First-principles data

amorphous SiO2 with 4.1 OH/nm², reaction O-H* + Ru(EtCp)(NC4H4) → O-Ru(NC4H4)* + EtCpH (Ru(EtCp)(NC4H4) = (ethylcyclopentadienyl)(pyrrolyl)ruthenium), 1.45 nm² cell by optB88-vdW//r²SCAN+rVV10 (remark: r2SCAN+rVV10 missed its lab check on barriers; a lower path may exist; one patch of a glass that a learned potential made; the adsorbed and transition states count from slightly different forms of the surface; the reference surface relaxed to a lower form; the slab has a lower form) => activation energy from the adsorbed state 1.73 eV
H-capped silicon (100)-(2×1) surface, one H on each atom of the dimers, reaction Si-H* + Mo(C6H6)2 → Si-Mo(C6H6)(C6H6·H)*, 1.18 nm² cell by r²SCAN+rVV10 (remark: this method missed its lab check on barriers; a lower path may exist) => activation energy from the adsorbed state 2.17 eV
otherwise clean Si0.5Ge0.5(001)-2×1, strained to the lattice of Si (−2.0%), reaction SiCl2* → SiCl* + Cl* (decomposition of an adsorbed fragment; the group's Cl moves to a surface Si atom that is two bonds from its site) bridging the two atoms of one dimer (Si and Si), 2.36 nm² cell by r²SCAN+rVV10 (remark: this method missed its lab check on barriers; one random arrangement of the alloy) => activation energy 0.53 eV, barrier for the reverse reaction 0.55 eV
amorphous Al2O3 with 7.2 OH/nm², reaction Hacac → acac* + H* (by O-H scission; Hacac = acetylacetone (enol)), 1.11 nm² cell by rev-vdW-DF2//r²SCAN+rVV10 (remark: r2SCAN+rVV10 missed its lab check on barriers; a lower path may exist; one patch of a glass that a learned potential made; the slab has a lower form) => activation energy from the adsorbed state 0.98 eV, transition-state energy relative to the separated reactants -0.30 eV
a-Si3N4 surface bearing 4.3 NH2 groups and 4.3 NH groups per nm², reaction N-H* + Hf(OtBu)4 → N-Hf(OtBu)3* + tBuOH (Hf(OtBu)4 = tetrakis(tert-butoxo)hafnium) at a full inhibitor layer of acetic acid (bound by AcOH + NH2* → C2H3O2* + NH3; 4.3 per nm²), 1.16 nm² cell by ωB97M-V//r²SCAN+rVV10 (remark: not checked against measurements; crowded by its periodic images; from a constrained structure, not a true saddle; its edge-sharing tetrahedra may be unusually reactive; one patch of a glass that a learned potential made; the slab has a lower form) => activation energy from the adsorbed state 2.35 eV